We ran HISS on the (100) surface of CdHg2Se2Te in Cmc21 (6.6 Å film) and found that its calculated smallest valence-to-conduction band gap at the same k-point is 2.503 eV.

When Ta3Cr2Mn in #65 is calculated with revTPSS, the density of states within about 0.4 eV of the Fermi energy is 0.833 states/eV per atom.

When a neutral Ti-on-Ni antisite in TiPdNiAl in F-43m (32-atom cell) is calculated with HISS, the density of states within about 0.4 eV of the Fermi energy is 0.383 states/eV per atom, the spin polarisation near the Fermi level is 4.92 %, the total magnetization of the cell is 9.265 μB and the maximum atom-resolved spin moment is 1.553 μB.

When the BiSb3Se6(100) surface in #11 (11.4 Å film) is calculated with HSE, the E_surf is 0.14 J/m².

When copper incorporated on the palladium sublattice (5-fold site) in LaPd2Al4Si in #129 (1 in 8) is calculated with r²SCAN, the cell length a is 5.982 angstrom, the c lattice constant is 8.227 angstrom, the average distance from the impurity site to the 5 nearest atoms is 2.499 angstrom and the volumetric strain based on volume per atom is -0.565 %.

When MoCr2 in P63/mmc is calculated with r²SCAN, the density of states within about 0.4 eV of the Fermi energy is 1.241 states/eV per atom.

We ran r²SCAN on B7N4P3 in #8 and found that its calculated smallest valence-to-conduction band gap at the same k-point is 0.711 eV.

When the neutral tantalum vacancy in Ta2CrS6 in #12 (36-atom cell) is calculated with r²SCAN+rVV10, the total magnetization of the cell is 11 μB and the maximum atom-resolved spin moment is 2.711 μB.

We ran HSE on ordered PtSn0.5Ge0.5Se in #4 and found that its PtSnSe–PtGeSe mixing energy (Pca21 endmembers as reference) is 22.11 meV atom⁻¹.

We ran SCAN on a neutral lithium interstitial in hexagonal Pm2O3 (30-atom cell, Pm-rich) (remark: doubtful: it includes the strain energy of another functional's geometry) and found that its energy of formation is 1.94 eV.

We ran HSE06+BSE on Ga2GeO5 in #58 and found that its spectral reflectance at 589 nm is 9.414 % and its index of refraction n for 589 nm light is 1.885.

When the Rb5H3Cl2(100) surface in #12 (6.2 Å film) is calculated with HSE, the height difference between the highest and lowest nuclei in the film is 4.415 angstrom and the minimum nearest-neighbour distance is 2.520 angstrom.

We ran GGA-PBEsol on ordered K0.5Rb0.5UO3 in #225 and found that its mean atomic volume is 15.9 A^3/atom.

We ran r²SCAN on Ru6Pt in #12 and found that its density of states within about 0.2 eV of the Fermi energy is 0.960 states/eV per atom.

We ran GGA-PBEsol on the (11-20) surface of PtSeTe in P3m1 (9.9 Å film) and found that its WF is 4.77 eV.

When CaBiS2Cl in C2/m is calculated with r²SCAN, the hole eff. mass (directional harmonic avg.) is 1.862 m₀.

We ran GGA-PBEsol on FeCoPt in I4mm and found that its density of states within about 0.2 eV of the Fermi energy is 1.125 states/eV per atom, its mean Fermi speed is 2.967 10⁵ m/s, its spin polarisation near the Fermi level is -55.67 % and its maximum atom-resolved spin moment is 2.766 μB.

We ran PET-OMAD-S (machine-learned potential) on Ti2PdSiGe in #26 and found that its heat of formation is -0.79 eV/atom.

When Al2In4PAs5 in #1 is calculated with GGA-PBEsol, the mean atomic volume is 25.8 A^3/atom.

We ran r²SCAN on the neutral tungsten vacancy (site 1 of 7) in Ta3W13 in #38 (32-atom cell, Ta-rich) and found that its energy of formation is 4.08 eV.

We ran HSE on a neutral Zr vacancy (site 2 of 3) in Zr3Nb2CN4 in Cm (30-atom cell, from the pure elements) (remark: doubtful: it includes the strain energy of another functional's geometry) and found that its energy of formation is 2.19 eV.

We ran HSEsol on TaSiC2 in #8 and found that its calculated band gap is 0.00 eV.

We ran r²SCAN+D3(BJ) on neutral tellurium on the hafnium site in Hf2NbTe2 in #139 (25-atom cell) and found that its average outward displacement of the defect's nearest neighbors is 0.077 angstrom and its maximum displacement of a host atom from its unrelaxed position is 0.212 angstrom.

When Sr2Sc4S5O3 in Amm2 is calculated with MACE-MPA-0 (machine-learned potential), the heat of formation is -2.43 eV/atom.

When Al substituting for Ni in LaRhNiP2 in Cmme (1 in 6) is calculated with r²SCAN, the cell length a is 5.871 angstrom, the b-axis lattice constant is 5.891 angstrom, the c lattice constant is 9.451 angstrom, the average distance from the impurity site to the 5 nearest atoms is 2.442 angstrom and the volumetric strain based on volume per atom is 1.893 %.

We ran r²SCAN on the (010) surface of Mo2AsS2 in P21/m (4.7 Å film) (remark: doubtful) and found that its WF is 4.42 eV.

We ran r²SCAN+D3(BJ) on antimony incorporated on the platinum sublattice (site 4 of 4) in ordered PtS0.25Se1.75 in #156 (1 in 12) and found that its cell length a is 3.708 angstrom, its c lattice constant is 21.32 angstrom, its average distance from the impurity site to the 6 nearest atoms is 2.707 angstrom and its volumetric strain based on volume per atom is 1.997 %.

When lanthanum incorporated on the strontium sublattice in cubic perovskite SrSiO3 (1 in 8) is calculated with r²SCAN (remark: doubtful), the total magnetization of the cell is 0.407 μB and the maximum atom-resolved spin moment is 0.025 μB.

We ran GGA-PBEsol on the β-LiSn(001) surface in #141 (10.7 Å film) and found that its E_surf is 0.70 J/m².

When NbAu2 in #65 is calculated with AM05, the calculated band gap is 0.00 eV.

When Ag substituting for Na in juangodoyite Na2CuC2O6 in P21/c (1 in 8) is calculated with HSE12s (remark: doubtful), the calculated maximum bandgap in the neighbourhood of the Fermi energy is 4.806 eV.

When the MgGa2GeN4(100) surface in #121 (11.4 Å film) is calculated with vdW-DF-cx, the electron affinity (EA) is 5.87 eV.